Formula	Case	Method	Remark	Distance of the incident particle from the nearest target atom 0.8 fs into the simulation [Å]	Distance of the incident particle from the nearest target atom 5 fs into the simulation [Å]	Distance of the incident particle from the nearest target atom 9.2 fs into the simulation [Å]	Distance of the incident particle from the nearest target atom 13.5 fs into the simulation [Å]	Distance of the incident particle from the nearest target atom 17.9 fs into the simulation [Å]	Distance of the incident particle from the nearest target atom 22.5 fs into the simulation [Å]
H-saturated Si(111) (one H per top Si) after 7.8 nm⁻² of exchange, Cl replacing H	one impact of a neutral 50 eV Ar atom, incident along the surface normal, on a trajectory passing 1.72 Å from the Cl atom 2.1 Å above the top and 1.72 Å from the Si atom at the top, substrate at 0 K, depth measured down from the topmost host atom, negative above it	r2SCAN molecular dynamics	one trajectory, not a mean	3.70	3.14	2.62	2.19	1.94	2.00